Computed values

Ta2GaC MAX phase, Mn substituting for Ga, 1/8 substitution by DFT-PBEsol -> D(E) averaged from about 0.4 eV below to about 0.4 eV above E_F 0.381 states/eV per atom, spin polarization near the Fermi level -1.28 %, total magnetic moment per cell 2.654 μ_B, maximum local spin moment 2.945 μ_B
SiSTe (P21/c) by HSE06+D3(BJ) -> computed E_gap 2.71 eV
InTeS2(10-10) (R-3m), thickness t = 10.9 Å by DFT-PBEsol (remark: doubtful) -> workfunction 5.14 eV
BaSrSi(100) (Pnma), thickness t = 8.4 Å by DFT-HSE06 -> computed E_gap 0.40 eV
Nb3Se (Pm-3n) by DFT-HSE06 -> computed E_gap 0.00 eV
CaLa6Te8 (I4/mmm), neutral Te vacancy defect (5-fold site), 30-atom simulation cell, with respect to the elemental phases by PET-OMAD-S (machine-learned potential) -> formation enthalpy 3.00 eV
NaSr2Ta3O9 (P-3m1), neutral Ta vacancy defect (site 1 of 2), 30-atom host supercell by HSEsol -> D(E) averaged from about 0.4 eV below to about 0.4 eV above E_F 0.250 states/eV per atom
Co3AuSn2 (P-3m1) by DFT-PBEsol -> atomic volume 14.3 Å^3/atom